Calculated properties

crystal  symmetry  method  remark  enthalpy of mixing ΔH_mix from the I4/mcm end members Mn2B and Co2B [meV atom⁻¹]
MnCoB  Ima2, #46  SevenNet-0 (machine-learned potential)  doubtful: the cell and its end members may not have kept one structure  18.09